First-principles data

We ran r2SCAN+rVV10 on monoclinic AsSe$_{2}$ [C2, no. 5] and found that its E$_{form}$ is -0.10 eV per atom. We ran r2SCAN+rVV10 on triclinic Rh$_{2}$ZrS$_{5}$ [P-1, no. 2] and found that its calculated band gap E$_{g}$ is 0.68 eV. When tetragonal Sn [P4$_{2}$/ncm, no. 138] is calculated with DFT (r2SCAN), the calculated band gap E$_{g}$ is 0.28 eV. When Sn (phase not stated) is measured, the band gap is 0 eV (a metal, no gap). When a (1 1 0)-oriented surface of orthorhombic CuBS$_{2}$ [Pmc2$_{1}$, no. 26] is calculated with DFT (r2SCAN), the ionization potential is 5.33 eV.